Simulation summary

Task: estimate the DFT-PBEsol result for BAlP₂ [P3m1].
Answer: volume 15.8 Å³/atom